Formula, Space group, System, Method, Result
AlxV1−xSb (x = 0.733), F-43m, random solid solution, r²SCAN+rVV10, average magnitude of the local V spin moment (atomic spheres) 2.08 μ_B; average magnitude of the local Sb spin moment (atomic spheres) 0.05 μ_B
WxCr1−xTe2 (x = 0.938), P63/mmc, random solid solution, r²SCAN+rVV10, average magnitude of the local W spin moment (atomic spheres) 0.09 μ_B; average magnitude of the local Cr spin moment (atomic spheres) 2.36 μ_B